Calculated properties

In experiments on BiFeO3 (perovskite, R3c) at ambient pressure, the ordered moment is 3.7 μB (for Fe, neutron diffraction). At the LDA+U level, BiFeO₃ (space group No. 160) (at 16 gigapascals) shows a density of states N(E) averaged over approximately EF ± 0.2 eV of 0.267 states/eV per atom, a degree of spin polarisation around EF of -26.84 % and a largest local magnetic moment (spin contribution) of 3.993 μB.